{"formula": "HfZrIr6B", "sg": "F-43m", "case": "-1.5% biaxial strain in the (001) plane", "xc": "PBEsol", "computed band gap [eV]": 0.00}